crystal  space group  theory  remark  formation energy referenced to the Fd3̄m phases of TiS₂ and HfS₂ [meV atom⁻¹]
hafnium titanium sulfide (HfTi₃S₈)  R3̄m  WC  doubtful: it includes the strain energy of another functional's geometry  9.121